Simulation summary

calcium yttrium selenide Ca₆YSe₈ in Fm3̄m, No. 225
functional: DFT-HSE06
density of states within about 0.4 eV of the Fermi energy: 0.356 states/eV per atom

LaAuZn2In in I-4m2, (100) surface, 4.4 Å film
functional: DFT-PBEsol
calculated bandgap energy: 0.00 eV